Computed values

[LDA] vulcanite (copper monotelluride), (001) slab: surface energy γ = 0.11 J/m²
[r2SCAN] cubic LiMgCuAl (F-43m, No. 216), (100) slab: surface energy γ = 0.86 J/m²
[r2SCAN] monoclinic RuSi15B8P8 (C2, No. 5), (221) slab (remark: may be polar): surface energy γ = 1.60 J/m²
[r2SCAN] hexagonal BaAgZn (P6_3/mmc, No. 194), (11-24) slab: surface energy γ = 0.57 J/m²
[r2SCAN] MnCuGa (P63/mmc), (11-24) surface: surface energy γ = 1.39 J/m²
[r2SCAN] orthorhombic Na2BaSi4 (Ima2, No. 46), (010) slab: surface energy γ = 0.38 J/m²
[r2SCAN+rVV10] K2Zn3S4 (Ibam), (123) surface: surface energy γ = 0.47 J/m²
[PBEsol] orthorhombic La3Pd4Zn4 (Immm, No. 71), (114) slab: surface energy γ = 1.08 J/m²
[r2SCAN] rhombohedral Hg8Zn7CrO16 (R-3m, No. 166), (01-12) slab: surface energy γ = 0.46 J/m²
[r2SCAN] cubic Cu2MnTe2 (F-43m, No. 216), (100) slab: surface energy γ = 0.40 J/m²
[r2SCAN] tetragonal Th2Ge (I4/mcm, No. 140), (110) slab: surface energy γ = 1.45 J/m²
[r2SCAN] orthorhombic ScRh4Si2 (Pnma, No. 62), (001) slab: surface energy γ = 2.02 J/m²